First-principles data

Hf9V4Si (P63/mmc, hexagonal) by DFT (PBE) → formation enthalpy -0.10 eV atom⁻¹
Pb4SSeTe2 (P2/m, monoclinic) by DFT (PBE) → formation enthalpy -0.47 eV atom⁻¹